Formula; System; Functional; Remark; Si–Si distance at the transition state (breaking bond) [Å]; Imaginary frequency of the transition state (magnitude, rigid slab) [cm⁻¹]; net QTAIM charge on the adsorbate in the transition state [e]; Zero-point energy correction to the forward activation energy [eV]
Si2H6* decomposition to 2 SiH3* on the acetylacetonate-covered Ru(0001) surface (1.9 ligands/nm²); 1.59 nm² cell, acac: acetylacetonate; rev-vdW-DF2; "the barrier may be too high, as the path starts above the reactants' lowest state; an earlier saddle may be higher"; 3.98; 128; 0.62; -0.01